DFT results

Ba2VN3 (Cmce), As substituting for N (site 2 of 3), 1 in 12; HSE06; substitutional energy: 0.78 eV
CdP2 (Pna21), Ti substituting for Cd, 1 in 8; r2SCAN+rVV10; substitutional energy: 0.03 eV
tetragonal Cr2Rh3 intermetallic (No. 139), neutral oxygen interstitial defect (O_i), 25-atom cell; HSE06; DOS within ~0.4 eV of E_F: 0.616 states/eV per atom
MgGeF4 (P1); rVV10; hole effective mass m_h* harmonically averaged over directions: 3.017 mₑ; G_VRH: 12.18 GPa; Young's modulus (Voigt–Reuss–Hill average): 32.01 GPa; Poisson's ratio (Voigt–Reuss–Hill average): 0.315
tetragonal ZrNbPd12Sb2 (zirconium niobium palladium antimonide) (No. 139); PBEsol; speed of sound (longitudinal, polycrystalline): 4.971 km/s; transverse acoustic velocity v_T in polycrystalline form: 2.456 km/s; Debye temperature (elastic): 328.4 K
tetragonal HfCs2Cl5I (No. 107); PBEsol; cell volume per atom: 33.4 Å^3/atom
TiIrO4 (I41md); LDA; DOS within ~0.4 eV of E_F: 0.431 states/eV per atom
GdCr2Si2 (I4/mmm); r²SCAN (remark: doubtful); cell volume per atom: 17.6 Å^3/atom